{"formula": "Mg3Co4GaSnGe3", "sg": "P4/nmm", "case": "(001) surface, slab: large", "xc": "r²SCAN", "Ead of C using r²SCAN [eV]": 2.31, "E_ads of CH3 (r2SCAN) [eV]": 0.59, "difference in adsorption energy (C minus CH3) at the r2SCAN level [eV]": 1.73}